DFT results

compound	space group	case	theory	remark	energy of formation [eV/atom]	experimental value
GaMn2Mo	Fm-3m, #225	-	r²SCAN	doubtful	-0.1	-
CsAg2BrCl2	Cmcm	-	SevenNet-l3i5 (machine-learned potential)	-	-1.0	-
Au2AgCuBa4O8	I4/mmm, #139	-	r²SCAN	-	-1.7	-
Sr2Ca2Pt2Pd	R3m	-	HSE06	-	-0.8	-
Cu3Ti3S8	R-3m, #166	-	HSE06	-	-1.0	-
Zr7HfN8	P-6m2, #187	-	PBEsol	-	-1.9	-
Al2Fe3Ge	P63/mmc, #194	-	r²SCAN	-	-0.1	-
Y2TeSe	P63/mmc	-	OFR2	doubtful: it includes the strain energy of another functional's geometry	-1.7	-
Ga3In2P4As	Cm, #8	-	PET-OMat-S (machine-learned potential)	-	-0.3	-
Al2NiTi	Cmcm, #63	-	HSE06	doubtful: it includes the strain energy of another functional's geometry	-0.6	-
NiScP	Pnma, #62	-	r²SCAN	-	-1.3	-
RuZr	Cmcm, #63	-	HSE06	-	-0.7	RuZr (Pm-3m): formation enthalpy = -150 kJ/mol (calorimetry)
Ga2Ni4La3	C2/m, #12	-	vdW-DF2	doubtful: it includes the strain energy of another functional's geometry	-0.5	-
Sb2Te3	P-3m1, #164	2D slab, 1 layer	SCAN+rVV10	-	0.0	-
CsI4	P21/c, #14	-	TM	doubtful: it includes the strain energy of another functional's geometry	-1.0	-
HgBa2O3	C2/c, #15	-	PBEsol	-	-1.9	-